First-principles data

Q: What does LDA give for a neutral Al vacancy (site 2 of 3) in In4Al3P7 (R3m) (42-atom cell) (remark: doubtful: a label or description may not fit the structure that was computed)?
A: The total magnetic moment per cell is 0.000 μ_B and the maximum site-projected spin moment is 0.000 μ_B.

Q: What does vdW-DF-cx give for Rh substituting for Mg (4-fold site) in Mg3Nb6O11 (P-3m1) (1 in 6)?
A: The total magnetic moment per cell is 2.984 μ_B and the maximum site-projected spin moment is 1.852 μ_B.

Task: estimate the HSE06 result for neutral P_i in In6AlPAs6 (Imm2, #44) (supercell of 28 atoms) (remark: doubtful).
Answer: total magnetic moment per cell 0.000 μ_B and maximum site-projected spin moment 0.000 μ_B

Q: What does LDA give for neutral Vac_H in Cs2NaScH6 (Fm-3m, #225) (supercell of 40 atoms)?
A: The total magnetic moment per cell is 1 μ_B and the maximum site-projected spin moment is 0.336 μ_B.

Task: estimate the HSE06 result for Cu_Hg in HgSe (mercury selenide) (P42/mnm, #136) (1 of 16 replaced) (remark: doubtful).
Answer: total magnetic moment per cell 0.250 μ_B and maximum site-projected spin moment 0.064 μ_B

Q: What does r2SCAN+rVV10 give for Bi_Ge in BaSrGeSe4 (P21/m, #11) (1 of 4 replaced)?
A: The total magnetic moment per cell is 1 μ_B and the maximum site-projected spin moment is 0.206 μ_B.

Task: estimate the r2SCAN result for Ru_Ir in Ca2IrNiO6 (C2/m, #12) (1 of 4 replaced).
Answer: total magnetic moment per cell 19 μ_B and maximum site-projected spin moment 1.754 μ_B

Task: estimate the r2SCAN+rVV10 result for Si_Bi in NiBiF5 (C2/c, #15) (1 of 4 replaced) (remark: not the ground state).
Answer: total magnetic moment per cell 7 μ_B and maximum site-projected spin moment 1.698 μ_B

Task: estimate the PBEsol result for Rh_Cu in chalcopyrite copper gallium diselenide (1 of 8 replaced) (remark: doubtful: the moment doesn't fit the electron count, so bands are partly filled on this k-mesh).
Answer: total magnetic moment per cell 0.737 μ_B and maximum site-projected spin moment 0.335 μ_B

Q: What does SOGGA give for Ta substituting for Pu in SrPuO4 (R-3m) (25% Ta)?
A: The total magnetic moment per cell is 4.999 μ_B and the maximum site-projected spin moment is 2.217 μ_B.

Task: estimate the SCAN+rVV10 result for neutral Vac_As in BaCa2As2O8 (R-3, #148) (supercell of 26 atoms).
Answer: total magnetic moment per cell 1.003 μ_B

Q: What does HSE06 give for Zn_Au in Sc3CoAu2 (P4/mmm, #123) (5.56% Zn doping) (remark: doubtful)?
A: The total magnetic moment per cell is 4.472 μ_B.